Calculated properties

[r2SCAN] MoSiC2 (R3m), Bi substituting for Si, 1 in 7 (remark: doubtful: the average over energy may be far from the value at the Fermi level itself, and can even change the other way): density of states within about 0.4 eV of the Fermi energy = 0.435 states/eV per atom